Calculated properties

With r²SCAN, we obtain for Sm2Cu2Cd (P4/mbm) a density of 8.20 g/cm³, an energy above competing phases of -4 meV/atom and a states at Fermi level of 0.86 per eV per atom.

With r²SCAN+rVV10, we obtain for Ge2 Na5 (R-3m) a density of 2.69 g/cm³, an energy above competing phases of 22 meV/atom, a cohesive energy of 2.07 eV/atom and a states at Fermi level of 0.26 per eV per atom.

With r²SCAN+rVV10, we obtain for K6MgO4 (P63mc) a density of 2.69 g/cm³, an energy above competing phases of -19 meV/atom and a cohesive energy of 3.27 eV/atom.

Calculations on Sr4V3O10 (I4/mmm) with r²SCAN+U yield a density of 5.31 g/cm³, an energy above competing phases of 10 meV/atom and a states at Fermi level of 0.13 per eV per atom.

With r²SCAN, we obtain for Pd3 Zn1 (I4/mmm) a density of 10.99 g/cm³, an energy above competing phases of 24 meV/atom, a cohesive energy of 3.78 eV/atom and a states at Fermi level of 0.56 per eV per atom.

With r²SCAN, we obtain for N4 Ti2 Y3 (C2/m) a density of 5.46 g/cm³, an energy above competing phases of 75 meV/atom, a cohesive energy of 6.26 eV/atom and a states at Fermi level of 0.33 per eV per atom.

Calculations on orthorhombic SiAs2 (Pbam) with rev-vdW-DF2 yield a density of 4.24 g/cm³ and an energy above competing phases of -18 meV/atom. As measured, SiAs2 (Pbam) has a density of 4.3 g/cm³.

Calculations on wurtz-stannite Cu2ZnSiS4 with r²SCAN yield a density of 4.04 g/cm³, an energy above competing phases of -15 meV/atom and a cohesive energy of 3.90 eV/atom. In experiments on it, the density is 3.94 g/cm³ (orthorhombic wurtz-stannite, observed).

Calculations on S1 Si1 Te1 (P-1) with r²SCAN yield a density of 3.18 g/cm³, an energy above competing phases of 29 meV/atom and a cohesive energy of 3.70 eV/atom.

Calculations on Cd1 Cu2 Se3 Si1 Te1 (Cm) with r²SCAN+rVV10 yield a density of 5.61 g/cm³, an energy above competing phases of 18 meV/atom and a cohesive energy of 3.51 eV/atom.

With r²SCAN, we obtain for As2 Ba1 O12 W2 (P2_1/c) a density of 5.66 g/cm³, an energy above competing phases of 19 meV/atom and a cohesive energy of 5.48 eV/atom.

Calculations on Au4 Ca1 Cu2 (I4/mmm) with r²SCAN yield a density of 12.85 g/cm³, an energy above competing phases of 33 meV/atom, a cohesive energy of 3.71 eV/atom and a states at Fermi level of 0.35 per eV per atom.

With r²SCAN, we obtain for CoPd2F9 (P-3) a density of 4.98 g/cm³, an energy above competing phases of 1 meV/atom and a cohesive energy of 3.44 eV/atom.

With r²SCAN+rVV10, we obtain for Se1 Sn1 (R3m) a density of 6.07 g/cm³, an energy above competing phases of 40 meV/atom and a cohesive energy of 3.52 eV/atom. Measurements on Se1 Sn1 (Pnma) find a density of 6.179 g/cm³ and a cohesive energy of 619 kJ/mol (heats of formation).

Calculations on Ni1 Sn1 Sr1 (P2_1/c) with r²SCAN yield a density of 5.89 g/cm³, an energy above competing phases of 40 meV/atom, a cohesive energy of 3.73 eV/atom and a states at Fermi level of 0.32 per eV per atom.

Calculations on B3 Cu2 Ir4 (Amm2) with r²SCAN yield a density of 15.23 g/cm³, an energy above competing phases of 1 meV/atom, a cohesive energy of 6.30 eV/atom and a states at Fermi level of 0.28 per eV per atom.

Calculations on wurtz-stannite Ag2CdGeS4 with r²SCAN yield a density of 4.78 g/cm³, an energy above competing phases of -10 meV/atom and a cohesive energy of 3.24 eV/atom. Measurements on Ag2CdGeS4 (Pmn21) find a density of 4.8334 g/cm³ (orthorhombic, Pmn2_1, X-ray density).

With r²SCAN+rVV10, we obtain for Ca1 Y3 (P-6m2) a density of 3.65 g/cm³, an energy above competing phases of 40 meV/atom, a cohesive energy of 3.77 eV/atom and a states at Fermi level of 0.73 per eV per atom.

With r²SCAN, we obtain for In1 N1 O1 Zn1 (Pca2_1) a density of 6.38 g/cm³, an energy above competing phases of 33 meV/atom and a cohesive energy of 3.71 eV/atom.

With r²SCAN, we obtain for Al1 Cd1 Cu1 S3 (C222_1) a density of 4.04 g/cm³, an energy above competing phases of 21 meV/atom and a cohesive energy of 3.80 eV/atom.

With r²SCAN, we obtain for Pb2 Pt1 (Fm-3m) a density of 13.13 g/cm³, an energy above competing phases of 8 meV/atom, a cohesive energy of 4.00 eV/atom and a states at Fermi level of 0.45 per eV per atom.

Calculations on Au1 Ge2 La1 Rh1 (P4/nmm) with r²SCAN yield a density of 9.81 g/cm³, an energy above competing phases of -16 meV/atom, a cohesive energy of 4.93 eV/atom and a states at Fermi level of 0.47 per eV per atom.

With PBEsol, we obtain for Mn3 N1 Zn1 (Pm-3m) a density of 7.67 g/cm³, an energy above competing phases of 6 meV/atom and a states at Fermi level of 0.68 per eV per atom.

Calculations on Ag2 Al1 Ga1 S4 (I-4) with r²SCAN yield a density of 4.28 g/cm³, an energy above competing phases of 1 meV/atom and a cohesive energy of 3.77 eV/atom.